formula & space group & system & observed & method & remark & result \\
\hline
monoclinic SrLiBiTe3 & No. 11 & - & - & DFT (r2SCAN) & - & average volume per atom 33.3 A^3/atom \\
tetragonal CaPd2SiP & No. 107 & - & - & DFT (r2SCAN) & - & cell parameter a 4.138 Å; cell parameter along the c axis 9.908 Å; crystal density 6.107 g cm⁻³; mean nearest-neighbor separation 2.492 Å; mean separation ⟨d⟩ between calcium and its 16 closest neighbors 3.180 Å \\
tetragonal PdNiSi & No. 129 & - & - & hybrid DFT (HSE06) & - & calculated electronic band gap 0.00 eV \\
trigonal TiNbNi2Cu2 & No. 164 & - & - & DFT-PBEsol & - & average volume per atom 12.7 A^3/atom \\
HfMoTa2O8 & P2/m & 1 + 1 superlattice & - & DFT (LDA) & - & calculated electronic band gap 0.19 eV \\
orthorhombic Sc6Ru4FeCo & No. 51 & (2+2) SL & - & HISS & - & calculated electronic band gap 0.00 eV \\
Zr8Cu2AsP & P422 & 1 + 1 superlattice & - & MS-B86bl & doubtful: it includes the strain energy of another functional's geometry & formation enthalpy -0.57 eV atom⁻¹ \\
Nb5Cu & Cmmm & - & - & DFT (r2SCAN) & - & density of electronic states g(E) within roughly 0.4 eV on either side of the Fermi level 0.992 states/eV per atom \\
tetragonal scheelite BiVO4 & - & - & a = 5.147, c = 11.722 Å (tetragonal scheelite type); BiVO4 (pucherite, Pbcn): density 6.63 g/cm³ (calculated from unit cell, X-ray) & DFT (r2SCAN) & - & cell parameter a 5.130 Å; cell parameter along the c axis 11.62 Å; crystal density 7.036 g cm⁻³; mean nearest-neighbor separation 1.846 Å; mean separation ⟨d⟩ between bismuth and its 8 closest neighbors 2.453 Å \\
Y2CSe & R3m & - & - & DFT (r2SCAN) & - & average volume per atom 20.3 A^3/atom \\
SnO & Pmn21 & - & - & TASK & - & orientationally averaged effective hole mass (harmonic average) 0.782 mₑ \\
tetragonal AgAu & No. 123 & (3+3) SL & - & DFT-PBEsol & - & average volume per atom 16.9 A^3/atom \\